Computed values

Q: What does GGA-PBEsol give for a neutral tellurium-on-titanium antisite in a sheet of GeTiTe3 (30-atom cell, from the pure elements)?
A: The E_form is 2.4 eV.

Q: What does HSE give for selenium replacing sulfur (site 2 of 3) in orthorhombic lanthanum disulphide (LaS2) (space group Pnma) (1 in 32)?
A: The calculated largest gap near EF is 1.159 eV and the calculated HOMO-LUMO energy gap ΔEHL is 1.159 eV.

Q: What does HSE06+D3(BJ) give for monoclinic Hf4Se5Te3 (space group Pm)?
A: The calculated largest gap near EF is 0.338 eV and the calculated HOMO-LUMO energy gap ΔEHL is 0.338 eV.

Q: What does rMS-RPBEl give for hexagonal AgAu2Y3Cd3 (space group P-62m)?
A: The mean atomic volume is 23 Å^3/atom.

Q: What does r²SCAN give for a neutral gallium-on-antimony antisite (site 2 of 2) in rhombohedral Ga3PSb2 (space group R3) (24-atom cell, from the pure elements)?
A: The E_form is 1.4 eV.

Task: estimate the r²SCAN result for silver replacing rhodium (9-fold site) in hexagonal SnRhZr (space group P-62c) (1 in 12).
Answer: a 7.347 Å, cell parameter along the c axis 7.382 Å, average nearest-neighbor distance at the 9-coordinate dopant site 2.848 Å and relative variation of the volume per atom 0.998 %

Q: What does HSE give for cadmium replacing gallium (site 1 of 3) in triclinic Ga6InSb7 (space group P1) (1 in 12) (remark: doubtful: the cell isn't fully relaxed)?
A: The calculated largest gap near EF is 0.558 eV and the calculated HOMO-LUMO energy gap ΔEHL is 0.000 eV.

Task: estimate the GGA-PBEsol result for monoclinic In2PdLa2(010) surface (space group C2/m) (8.0 Å film).
Answer: calculated band gap Eg 0.0 eV

Task: estimate the r²SCAN result for trigonal OsCrTlO6(11-20) surface (space group P312) (10.2 Å film).
Answer: CBM depth below vacuum 6.0 eV

Task: estimate the GGA-PBEsol result for N substituting for O (site 2 of 2) in Fe2TeO6 (space group P42/mnm) (4.17% N).
Answer: DOS near EF (about ±0.4 eV) 0.510 states/eV per atom, spin polarization ratio near the Fermi energy -42.18 %, net spin magnetic moment per cell 9.554 μB and largest on-site spin moment 1.246 μB

Task: estimate the GGA-PBEsol result for a neutral hafnium-on-rhodium antisite in tetragonal GaRh2Hf (space group P4/mmm) (32-atom cell).
Answer: DOS near EF (about ±0.4 eV) 0.477 states/eV per atom

Q: What does HSE give for manganese replacing iron in orthorhombic Al3FeSi2 (space group Pbcn) (1 in 4)?
A: The DOS near EF (about ±0.4 eV) is 0.213 states/eV per atom.

Q: What does GGA-PBEsol give for tetragonal HfSe(100) surface (space group I41md) (10.6 Å film) (remark: doubtful)?
A: The workfunction is 4.1 eV.

Q: What does MS0 give for chlorine replacing sulfur in monoclinic Mg3SSe2 (space group Cc) (1 in 6) (remark: doubtful: it includes the strain energy of another functional's geometry)?
A: The substitution energy is 2.1 eV.

Task: estimate the GGA-PBEsol result for the (10-10) surface of YRh2Sn (space group P63/mmc) (11.5 Å film).
Answer: γ_surf 1.8 J/m²

Task: estimate the GGA-PBEsol result for orthorhombic Ni2TaHf3(110) surface (space group Fmm2) (8.8 Å film).
Answer: workfunction 4.0 eV